DFT results

r²SCAN+rVV10 gives the band of the antisymmetric C-H stretch of CH3 bonded to N (the higher in wavenumber of 2 such; 5 modes per cell) at the reacting site after the step O-SiMe3* + Sn(NMe2)4 → O-Sn(NMe2)3* + SiMe3(NMe2) (earlier: SiMe3(NMe2) binds at O-H and loses NMe2 as HNMe2) on α-cristobalite SiO2(101) with 4.9 single silanols per nm² (1.6 nm² cell) (remark: the product may have lower forms) a mean bond distance of the stretching bonds of 1.092 Å and an axial component of the bond's Cartesian interatomic force constant of 30.1 eV/Å².
rev-vdW-DF2 predicts that the band of the symmetric Si-O stretch of O bonded to C and Si (the lower in wavenumber of 2 such; one mode per cell) at the reacting site after the step O-H* + SiPh(OMe)3 → O-SiPh(OMe)2* + MeOH on hydroxylated α-Al2O3(0001), with 15.3 bridging OH per nm² (1.4 nm² cell) (remark: the product may have lower forms) has a mean bond distance of the stretching bonds of 1.670 Å.
PBEsol predicts that the band of the C-H stretch of CH2 bonded to C and N (the 2nd highest in wavenumber of 4 such; 3 modes per cell) at the reacting site after the step Si-H* + Hf(NEt2)4 → Si-Hf(NEt2)3* + HNEt2 on Si(100)-(2×1):H with one H bonded to each Si of every dimer (1.2 nm² supercell) (remark: the product may have lower forms) has a mean bond distance of the stretching bonds of 1.114 Å.
PBEsol gives the band of the Si-N stretch of NH2 bonded to Si (mixed with the motion of the slab's own bonds; the higher in wavenumber of 2 such; 2 modes per cell) at the reacting site after the step N-H* + SiMe3(NMe2) → N-SiMe3* + HNMe2 on amorphous Si$_{3}$N$_{4}$ slab bearing 4.3 NH$_{2}$ and 4.3 NH per square nanometer of surface (1.2 nm² supercell) (remark: one small patch, and a learned potential made the glass; the product may have lower forms) a mean bond distance of the stretching bonds of 1.730 Å.